Computed values

With G0W0@ωB97X-D3(BJ)//ωB97X-D3(BJ), we obtain for gaseous Hf(MeCp)2 (name: bis(methylcyclopentadienyl)hafnium) (remark: not checked against measurements; a ground state's spin is unsure) an ionization energy of occupied level 19, counted from the highest, degenerate levels grouped of 22.2 eV, an ionization energy of occupied level 20, counted from the highest, degenerate levels grouped of 23.7 eV, an ionization energy of occupied level 21, counted from the highest, degenerate levels grouped of 26.7 eV, an ionization energy of occupied level 22, counted from the highest, degenerate levels grouped of 38.0 eV and an ionization energy of occupied level 23, counted from the highest, degenerate levels grouped of 38.9 eV. With rev-vdW-DF2, we obtain for Ru(EtCp)2 adsorbed on Al-terminated RuAl(100) precovered with 2.5 CH3 per nm² (slab cell with a surface area of 1.61 nm²) a q_ads (Bader) of -0.07 e, an adsorbate-induced work function change of -0.64 eV and a highest unscaled harmonic adsorbate frequency ω_max of 3146 1/cm. With r²SCAN, we obtain for an O atom (bonded to 2 In and 2 Ga; 2.22 Å from the defect) at an O vacancy holding two H (charge +2; as one H on metal and a hydroxyl; the missing O was bonded to 1 In and 2 Ga; nearest metals Ga at 1.8 Å, Ga at 2.0 Å, In at 2.6 Å, In at 3.3 Å and In at 3.3 Å) in amorphous In-Ga-O with In:Ga = 2:1 (remark: not checked against measurements; a learned potential made the glass; includes a lasting rearrangement of the glass; without the cell's charged background, about 0.2 eV higher per unit of positive charge; with the core hole its sign may differ) an O 1s XPS binding energy shift (initial-state approximation) referenced to the mean of all O sites in the defect-free film of 0.65 eV and an O 1s binding energy shift in the initial-state approximation, relative to the same atom without the defect of 0.22 eV. With HSE06 on r2SCAN geometries, we obtain for a Zn atom (bonded to 4 O; 3.08 Å from the defect) at interstitial H (charge +1; as a hydroxyl; nearest metals Ga at 2.2 Å, Ga at 2.4 Å, Zn at 2.5 Å, Zn at 2.7 Å and Zn at 2.9 Å) in amorphous Ga-Zn-O with Ga:Zn = 1:2 (remark: such values missed their lab check; a learned potential made the glass) a zinc-67 quadrupolar coupling C_Q of 21.9 MHz. With rev-vdW-DF2, we obtain for TiI₄/C54-TiSi₂(111) (Si termination, I precoverage 5.9 nm⁻²) (slab cell with a surface area of 1.36 nm²) (remark: this method missed its lab check on clean surfaces; the layer has a lower arrangement that the search missed) an E_ads (negative if bound) of -0.62 eV. With r2SCAN on HSE06 geometries, we obtain for a Ti–Si defect pair (Ti(Zr)–Si(Zr)) in monoclinic ZrO₂ (charge +1, spin 1/2, about C1 symmetry, nucleus: O with 3 Zr at 2.03 to 2.21 Å, 2.79 Å from the atom with the most spin) (remark: a lower, rearranged state exists; in a test radical the isotropic part was over 25% off the all-electron value) an isotropic hyperfine parameter a for ¹⁷O of -6.13 MHz and an A_dip(¹⁷O) (A∥ = A_iso + 2A_dip) of -5.19 MHz. With HSE06, we obtain for Pd replacing Ge (Pd(Ge)) in rutile GeO₂ (charge -1, spin 1/2, about C2h symmetry, nucleus: O with 2 Ge at 1.84 to 1.86 Å and 1 Pd at 1.99 Å, 1.99 Å from the atom with the most spin, mean of 2 alike) an isotropic hyperfine parameter a for ¹⁷O of -30.6 MHz, an A_dip(¹⁷O) (A∥ = A_iso + 2A_dip) of -5.42 MHz, a ¹⁷O nuclear quadrupole coupling e²Qq/h of 8.81 MHz, a quadrupolar asymmetry parameter η_Q of 0.22, a net spin within the atom's Voronoi cell of 0.028 electrons and a local s-channel spin population (PAW-sphere projection) of 0.003 electrons. Calculations on a Ga atom (bonded to 4 O; 3.66 Å from the defect) at an O vacancy (charge 0; the missing O was bonded to 2 Ga; nearest metals Ga at 1.6 Å, Ga at 1.7 Å, Ga at 2.6 Å, In at 3.3 Å and In at 3.5 Å) in amorphous In-Ga oxide (In:Ga = 1:2) with r²SCAN (remark: not checked against measurements; a learned potential made the glass; with the core hole its sign may differ) yield a Ga 1s XPS binding energy shift (initial-state approximation) referenced to the mean of all Ga sites in the defect-free film of 0.12 eV and a Ga 1s binding energy shift in the initial-state approximation, relative to the same atom without the defect of -0.01 eV. With HSE06, we obtain for a Si atom (bonded to 1 H at 1.58 Å, 1 O at 1.66 Å, 1 F at 1.70 Å and 2 Si at 2.34 to 2.39 Å; bonded to the added F; 0.9 Å into the Si from the interface) at a regular Si-Si bond with added F (charge -1; 1.0 Å into the Si from the interface) in a stack of Si₄O₅N₂ layer on the (001) surface of silicon (remark: one small model of the interface; atoms move off their sites; a bond of the stack has broken) a q_IAO(Si) in the ground state of 0.94 e. Calculations on O interstitial near the amorphous SiO₂/amorphous InGaZnO₄ interface (1.8 Å into the amorphous InGaZnO4 from interface 1, bonded to 1 In + 1 Si + 1 Zn at charge +2, bonded to 1 In + 1 Si + 1 Zn at charge -2) with HSE06 (remark: one site in one model; the defect moves or rebonds away from this site; not converged with the cell's size; this method missed its lab check; includes rebonding) yield an optical (vertical) transition level ε_opt(+1→0) with respect to the valence band maximum of amorphous InGaZnO₄ of 3.51 eV, a relaxation energy after the vertical transition from charge +1 to 0 of 1.86 eV, an optical (vertical) transition level ε_opt(0→+1) with respect to the valence band maximum of amorphous InGaZnO₄ of -0.03 eV, a relaxation energy after the vertical transition from charge 0 to +1 of 1.68 eV and a total mass-weighted displacement, +1/0 of 12.2 amu^½ Å. Calculations on an O atom (bonded to C, and to Hf of the surface) of intact adsorbed HCOOH on (-111) face of monoclinic-phase HfO₂ hydroxylated to 2.3 terminal and 2.3 bridging OH nm⁻² with 2.3 coadsorbed H₂O nm⁻² (at a coverage of 0.76/nm²) with PBEsol ΔSCF on r2SCAN+rVV10 geometries (remark: its lab check passed, but had no case like this; at best metastable, as a reacted form is lower) yield a BE(O 1s) relative to E_vac of the surface prior to adsorption (single-line experimental calibration) of 537.39 eV and an O 1s binding energy shift relative to the substrate peak of 2.51 eV. Calculations on an ordered monolayer of the carboxylic acid C9H18O2 (R-COOH → RCOO* + H*, R = octyl, H* on a surface anion) on clean GaN(10-10) surface (2.43 molecules/nm², 2 per cell) with r2SCAN+rVV10 on rev-vdW-DF2 geometries (remark: this kind of calculation missed its lab check; such changes were mostly too negative) yield a ΔWF upon coating (vacuum-level offset, band bending not included) of -1.16 eV. With LAK with a full core hole on r2SCAN geometries, we obtain for an O atom (neighbours Ga at 1.83 Å (which has 4 O), Zn at 1.92 Å (4 O), Zn at 2.01 Å (4 O)) in amorphous Ga-Zn-O with Ga:Zn = 1:5 (defect-free quenched configuration #5, spectral broadening 1 eV, measured ZnO peak used as the energy calibration standard) (remark: such values missed their lab check; a learned potential made the glass) an O K-edge absorption onset at a cross section of 0.25 Mb of 531.93 eV, an E_centroid (O K-edge XAS, 528–548 eV) of 538.45 eV, an O K-edge XAS peak position (1st of 2 peaks) of 536.4 eV and an O K-edge NEXAFS peak energy (2nd peak out of 2) of 541.9 eV. With r²SCAN, we obtain for Au interstitial in a-MoN (starting positions at the largest voids, after relaxation, mean over sites) (remark: not checked against measurements; a learned potential made the glass) a solution energy referenced to bulk Au of 1.78 eV. With optB88-vdW on rev-vdW-DF2 geometries, we obtain for an ordered monolayer of the phosphonic acid C6H6F9O3P (R-PO(OH)2 → RPO3H* + ½ H2, R = 1H,1H,2H,2H-perfluorohexyl) on bare Ag(111) (3.47 molecules per nm², 1 per cell) (remark: not checked against measurements) a reaction energy per molecule relative to the uncoated surface and gas-phase molecules (negative = favorable) of -1.86 eV. With HSE06, we obtain for interstitial-type O defect near the interface of a monoclinic HfO₂(001) layer on non-crystalline SiO₂ (6.3 Å into the monoclinic HfO2 from interface 1, bonded to 3 Hf + 1 O at charge +2, bonded to 3 Hf at charge -2) (remark: one site in one model; a metastable level; this method missed its lab check) an E_t − E_v (+1/0), a-SiO₂ of 1.71 eV, an E_c − E(+1/0), amorphous SiO₂ of 5.77 eV, an ε(0/-1) − E_VBM (monoclinic HfO₂) of 2.59 eV, an ε(0/-1) below the conduction band minimum of monoclinic HfO₂ of 3.09 eV, an E_t − E_v (0/-1), a-SiO₂ of 3.15 eV and an E_c − E(0/-1), amorphous SiO₂ of 4.32 eV. Calculations on Al(CH₃)₂Cl on N(CH₃)₂-covered, Al-terminated Al₃Ti(110) (N(CH₃)₂ coverage 3.6 nm⁻²) (slab cell with a surface area of 1.4 nm²) with RPBE//rev-vdW-DF2 (remark: the same calculation in rev-vdW-DF2 missed its lab check on clean surfaces; an adsorbed state may be short-lived) yield an E_ads (negative if bound) of 0.26 eV. With r²SCAN, we obtain for an H at an O vacancy site in amorphous Sn Zn oxide with Sn and Zn in the atomic ratio 1:2 (at E_F = E_CBM, against ½O₂ and ½H₂) (remark: a learned potential made the glass; not checked against measurements; some of its traps are shallow in r2SCAN, and may ionise in a larger cell) a standard deviation of the site-dependent formation energy for the charge state q = -1 of 0.50 eV. Calculations on oxygen trapped by the silicon vacancy in NbSi₂ (P6₂22, no. 180) (O coordinated by 1 Si, vacancy formation energy included, O from H₂O releasing H₂, removed Si referenced to elemental Si) with PBEsol on rescaled r2SCAN geometries (remark: not checked against measurements) yield an E_sol (no ZPE) of 3.35 eV and an impurity solution energy after r2SCAN zero-point correction of 3.13 eV. With r²SCAN, we obtain for substitutional Rh (Rh(Ru)) in Ru (P6₃/mmc, no. 194) (remark: not checked against measurements) a solution energy of Rh relative to bulk Rh of 0.00 eV. With rev-vdW-DF2, we obtain for CH3 adsorbed on Si-terminated CoSi2(111) precovered with 3.4 acac per nm² (1.49 nm² cell, acac: acetylacetonate) (remark: the surface itself rearranges; the layer rearranges into a higher form than its reference, and a lower one may exist; the layer has a lower arrangement that the search missed) a d(C_ads–Si_surf), shortest of 1.90 angstrom and a C-H bond length of the adsorbed species of 1.10 angstrom. With r2SCAN+rVV10, we obtain for a (10-10) slab in vacuum with 6 cation layers cleaved from bulk wurtzite ZnO (space group P6_3mc) (2×1 surface cell, unpassivated surfaces, 1 Ga_Zn and 1 N_O co-doping per 34 Å² supercell, dopants in the first (outermost) cation layer) (remark: not checked against measurements) a distance between the closest pair of Ga and N atoms of 1.85 angstrom and a mean bond-vector change far from the dopant atoms of 0.00 angstrom. With RPBE//rev-vdW-DF2, we obtain for the reaction cyclo[CH(SiH)CHCHCHCH]* → (Cp)* + SiH* on Si/Ti-terminated Ti₅Si₃(0001) (remark: the program warned about an electronic state) a barrier height from the adsorbed reactant to the transition state of 0.18 eV. With r2SCAN+rVV10, we obtain for Ag/Pt(100), single adatom at a close-packed step (remark: the program warned about an electronic state) a first-neighbour Pt distance at the step foot of 2.76 angstrom, a Bader atomic charge at the step foot of 0.32 e and a Hirshfeld spin moment, absolute value, at the step's foot of 0.00 μB. Calculations on the bond scission of adsorbed CHCHCCHCH that gives CHCHCCHC* and H* on iridium (100) with r2SCAN+rVV10//rev-vdW-DF2 (remark: not checked against measurements) yield a reaction energy with each species adsorbed separately of 0.37 eV. With r²SCAN, we obtain for an O atom (bonded to 2 In and 2 Zn; 3.78 Å from the defect) at interstitial H (charge -1; as a hydroxyl; nearest metals Zn at 2.4 Å, Zn at 2.5 Å, Ga at 2.9 Å, Ga at 3.2 Å and In at 3.3 Å) in amorphous phase of In-Ga-Zn-O with 3:1:2 cation stoichiometry (remark: not checked against measurements; a learned potential made the glass; it may ionize in a larger cell; metals trap two of the electrons, and in HSE06 such forms are almost never as stable as charge +1; includes a lasting rearrangement of the glass; without the cell's charged background, about 0.2 eV higher per unit of positive charge; with the core hole its sign may differ) an O 1s XPS binding energy shift (initial-state approximation) referenced to the mean of all O sites in the defect-free film of -0.27 eV and an O 1s binding energy shift in the initial-state approximation, relative to the same atom without the defect of -0.32 eV. With DD-PBE0 on HSE06 geometries, we obtain for a vacancy–Si defect pair (V(La)–Si(La)) in A-La₂O₃ (charge -1, spin 1/2, about C1 symmetry, nucleus: Si with 4 O at 1.63 to 1.68 Å and 1 La at 3.25 Å, part of the defect, 3.85 Å from the atom with the most spin) (remark: this charge is never the stable one; the isotropic part lacks core polarization) an isotropic hyperfine interaction with the ²⁹Si nucleus of 0.22 MHz and a b(²⁹Si) (A∥ = a + 2b) of -0.24 MHz. With r²SCAN, we obtain for an O atom (bonded to 3 In and 1 Zn; 2.34 Å from the defect) at an O vacancy (charge 0; the missing O was bonded to 3 In and 1 Zn; nearest metals Zn at 1.8 Å, In at 1.8 Å, In at 2.5 Å, In at 2.7 Å and Zn at 3.8 Å) in amorphous In-Zn oxide (In:Zn = 2:1) (remark: not checked against measurements; a learned potential made the glass; with the core hole its sign may differ) an O 1s XPS binding energy shift (initial-state approximation) referenced to the mean of all O sites in the defect-free film of 0.41 eV and an O 1s binding energy shift in the initial-state approximation, relative to the same atom without the defect of 0.07 eV. With PBE0-D3(BJ)/SMD//B3LYP-D4, we obtain for the aqueous cleavage of the Si-Si bond of SiF-Si at a corner of a ten-atom cage cut from silicon and capped with H, as on a (111) face (a cluster model of silicon) by acid hydrolysis with H3O⁺ (3 further explicit waters, etchant at 1 mol/L, associative path) (remark: this method missed its lab check; in ωB97M-V/SMD it lies below a neighboring minimum, so is no barrier from that side; probably too high, as the hydronium must stay beside the bond) a free energy at 25 °C of the third activated complex (2 hydrogen transfers) with the separated reactants taken as zero of 157.0 kJ mol⁻¹. With r2SCAN ΔSCF on r2SCAN+rVV10 geometries, we obtain for an In atom (in C2H6In; bonded to 2 C, and to 2 S of the surface) of the adsorbed product of the step S-H* + InMe3 → S-InMe2* + CH4 on zinc-blende ZnS(110) with as many H₂S as top-layer Zn, one in three dissociated to SH and H (at a coverage of 0.82/nm²) (remark: not checked against measurements; the surface is metastable, as it has a lower form; the product may have lower forms) an In 3d5/2 chemical shift with respect to In bonded to 3 C in trimethylindium (TMI) vapor of -1.07 eV, an initial-state effect on the In 3d5/2 BE shift, referenced to In with 3 C neighbours in gas-phase trimethylindium of 0.47 eV and a screening part of the In 3d5/2 shift with respect to In bonded to 3 C in gaseous trimethylindium of -1.54 eV. Calculations on W replacing Sn (W(Sn)) in rutile SnO₂ (P4₂/mnm, no. 136) (charge +1, spin 1/2, about D2h symmetry) with PBEsol on HSE06 geometries (remark: sensitive to the k-mesh) yield a N↑ − N↓ summed over all O atoms of 0.23 electrons, a N↑ − N↓ summed over all Sn atoms of 0.10 electrons and a N↑ − N↓ summed over all W atoms of 0.67 electrons. With LAK with a full core hole on r2SCAN geometries, we obtain for an O atom (neighbours Ga at 1.84 Å (which has 4 O), Zn at 1.92 Å (4 O), In at 2.07 Å (5 O)) in a-InGaZnO₄ at a low density of 5.53 g/cm³ (defect-free quenched configuration #8, spectral broadening 1 eV, measured ZnO peak used as the energy calibration standard) (remark: such values missed their lab check; a learned potential made the glass) an O K-edge absorption onset at a cross section of 0.25 Mb of 532.42 eV, an E_centroid (O K-edge XAS, 528–548 eV) of 538.36 eV and an oxygen K-shell absorption peak energy E_p (only peak) of 534.8 eV.